Computed values

crystal & space group & system & method & result & measured \\
\hline
ScNbTcIn & F-43m & - & r2SCAN meta-GGA & volumetric mass density 7.97 g/cc; cohesive energy per atom 4.98 eV/atom; N(E_F) 0.315 per eV per atom & - \\
monoclinic Cr₆Pt & C2/m, No. 12 & - & r2SCAN meta-GGA & volumetric mass density 8.81 g/cc; decomposition energy ΔE_d (compound minus competing phases) 78 meV per atom; cohesive energy per atom 3.86 eV/atom; N(E_F) 0.67 per eV per atom & - \\
tetragonal TiPtCu₂ & I4/mmm, No. 139 & - & r2SCAN meta-GGA & volumetric mass density 11.32 g/cc; decomposition energy ΔE_d (compound minus competing phases) 112 meV per atom; cohesive energy per atom 4.94 eV/atom; N(E_F) 0.65 per eV per atom & - \\
orthorhombic Y₃Cu₄ & Immm, No. 71 & - & MS2 & volumetric mass density 6.17 g/cc; N(E_F) 0.76 per eV per atom & - \\
tetragonal HgGeMoBr₆ & P4/nmm, No. 129 & - & r2SCAN+rVV10 & volumetric mass density 4.73 g/cc; decomposition energy ΔE_d (compound minus competing phases) 268 meV per atom; cohesive energy per atom 2.57 eV/atom; N(E_F) 0.18 per eV per atom & - \\
tetragonal Mn₄AlSnGe & P4/nmm, No. 129 & - & r2SCAN meta-GGA & volumetric mass density 6.55 g/cc; cohesive energy per atom 3.48 eV/atom; N(E_F) 0.412 per eV per atom & - \\
monoclinic Nb₂Cr₂Mn₂Ga₃C₃ & C2/c, No. 15 & - & r2SCAN meta-GGA & volumetric mass density 7.24 g/cc; decomposition energy ΔE_d (compound minus competing phases) 45 meV per atom; cohesive energy per atom 5.09 eV/atom; N(E_F) 0.39 per eV per atom & - \\
Nb4V3Mn11 & P-3m1 & - & DFT (PBEsol) & volumetric mass density 8.36 g/cc; decomposition energy ΔE_d (compound minus competing phases) 89 meV per atom; N(E_F) 1.84 per eV per atom & - \\
hexagonal LiNbMoB₆ & P6₃/mmc, No. 194 & - & r2SCAN meta-GGA & volumetric mass density 5.56 g/cc; decomposition energy ΔE_d (compound minus competing phases) -77 meV per atom; cohesive energy per atom 6.25 eV/atom; N(E_F) 0.06 per eV per atom & - \\
monoclinic LaCrNbO₇ & P2₁/c, No. 14 & no spin & r2SCAN+rVV10 & volumetric mass density 4.31 g/cc; cohesive energy per atom 6.25 eV/atom & - \\
MgSi & P21/m & - & r2SCAN meta-GGA & volumetric mass density 2.30 g/cc; decomposition energy ΔE_d (compound minus competing phases) 120 meV per atom; cohesive energy per atom 3.22 eV/atom; N(E_F) 0.21 per eV per atom & - \\
LaLuTe3 & Pnma & - & r2SCAN+rVV10 & volumetric mass density 7.20 g/cc; decomposition energy ΔE_d (compound minus competing phases) 32 meV per atom; cohesive energy per atom 4.96 eV/atom & - \\
monoclinic BaZrNbSe₅ & C2/m, No. 12 & - & r2SCAN meta-GGA & volumetric mass density 5.46 g/cc; decomposition energy ΔE_d (compound minus competing phases) 124 meV per atom; cohesive energy per atom 4.82 eV/atom; N(E_F) 0.09 per eV per atom & - \\
rhombohedral ZrVO₃ & R3̄, No. 148 & - & r2SCAN+U & volumetric mass density 5.28 g/cc; decomposition energy ΔE_d (compound minus competing phases) 65 meV per atom & - \\
monoclinic Ge₂Se₅ & C2/c, No. 15 & no spin & r2SCAN+rVV10 & volumetric mass density 4.12 g/cc; cohesive energy per atom 3.29 eV/atom & - \\
monoclinic AuGeSe₃ & P2₁/m, No. 11 & - & r2SCAN+rVV10 & volumetric mass density 6.61 g/cc; decomposition energy ΔE_d (compound minus competing phases) 16 meV per atom; cohesive energy per atom 3.40 eV/atom & - \\
orthorhombic Cu₄Cd₄MnFe₃Sn₄O₂₀ & Pmm2, No. 25 & - & r2SCAN+U & volumetric mass density 6.21 g/cc; decomposition energy ΔE_d (compound minus competing phases) 32 meV per atom & - \\
zinc silicate phase II & - & - & r2SCAN meta-GGA & volumetric mass density 4.67 g/cc; decomposition energy ΔE_d (compound minus competing phases) 16 meV per atom; cohesive energy per atom 4.96 eV/atom & Zn2SiO4 (rhombohedral, R-3): density = 4.2 g/cm³ \\
monoclinic AlVBO₅ & P2₁/c, No. 14 & - & r2SCAN+U & volumetric mass density 3.32 g/cc; decomposition energy ΔE_d (compound minus competing phases) 35 meV per atom & - \\
monoclinic GaCrMoTe₄ & P2₁/m, No. 11 & - & r2SCAN+rVV10 & volumetric mass density 6.62 g/cc; decomposition energy ΔE_d (compound minus competing phases) 82 meV per atom; cohesive energy per atom 3.56 eV/atom; N(E_F) 0.20 per eV per atom & - \\
V6ZnSn & R-3m & - & r2SCAN meta-GGA & volumetric mass density 6.87 g/cc; decomposition energy ΔE_d (compound minus competing phases) 6 meV per atom; cohesive energy per atom 4.19 eV/atom & - \\
cubic Mn₄CoNi₃As₄ & P4̄3m, No. 215 & - & r2SCAN meta-GGA & volumetric mass density 7.17 g/cc; decomposition energy ΔE_d (compound minus competing phases) 24 meV per atom; cohesive energy per atom 3.96 eV/atom; N(E_F) 0.36 per eV per atom & - \\
trigonal Zn₃CoO₄ & P3m1, No. 156 & - & r2SCAN+U & volumetric mass density 5.59 g/cc; decomposition energy ΔE_d (compound minus competing phases) 1 meV per atom & - \\
monoclinic NiO(OH) (nickel oxyhydroxide) & Cm, No. 8 & - & r2SCAN+U & volumetric mass density 4.64 g/cc; decomposition energy ΔE_d (compound minus competing phases) 41 meV per atom & NiO(OH) (β): density = 4.6 g/cm³ \\
CuAuTa2Se5 & P21/m & - & r2SCAN+rVV10 & volumetric mass density 8.69 g/cc; decomposition energy ΔE_d (compound minus competing phases) 51 meV per atom; cohesive energy per atom 4.89 eV/atom; N(E_F) 0.21 per eV per atom & - \\
monoclinic NaWSi₂ & P2₁/m, No. 11 & - & r2SCAN meta-GGA & volumetric mass density 5.45 g/cc; decomposition energy ΔE_d (compound minus competing phases) 51 meV per atom; cohesive energy per atom 4.78 eV/atom; N(E_F) 0.24 per eV per atom & - \\
Ti9V2Co2NiC11 & P4/mmm & - & r2SCAN meta-GGA & volumetric mass density 5.50 g/cc; cohesive energy per atom 6.73 eV/atom; N(E_F) 0.307 per eV per atom & - \\
monoclinic Sc₂VTe₅ & C2, No. 5 & - & r2SCAN+rVV10 & volumetric mass density 5.72 g/cc; decomposition energy ΔE_d (compound minus competing phases) 18 meV per atom; cohesive energy per atom 4.32 eV/atom & - \\
La2Ge2VN5 & P212121 & - & r2SCAN meta-GGA & volumetric mass density 5.71 g/cc; decomposition energy ΔE_d (compound minus competing phases) 72 meV per atom; cohesive energy per atom 5.44 eV/atom & - \\
monoclinic ScCoNi₃As₄ & P2₁/m, No. 11 & - & r2SCAN+rVV10 & volumetric mass density 7.32 g/cc; decomposition energy ΔE_d (compound minus competing phases) 129 meV per atom; cohesive energy per atom 4.48 eV/atom; N(E_F) 0.54 per eV per atom & - \\
cubic La₂₀Mn₈AgC₁₂Sb₇ & Fm3̄m, No. 225 & - & DFT (PBEsol) & volumetric mass density 6.82 g/cc; decomposition energy ΔE_d (compound minus competing phases) -4 meV per atom; N(E_F) 0.53 per eV per atom & - \\
monoclinic Y₅C₃P & C2/m, No. 12 & - & r2SCAN meta-GGA & volumetric mass density 4.91 g/cc; decomposition energy ΔE_d (compound minus competing phases) 31 meV per atom; cohesive energy per atom 5.93 eV/atom; N(E_F) 0.20 per eV per atom & - \\